According to r²SCAN, In1 La1 N1 Y2 (P4/mmm) (remark: doubtful: the cell and its end members may not have kept one structure) has an energy of mixing from La3InN and Y3InN in the Pm-3m structure of 44.26 meV/atom.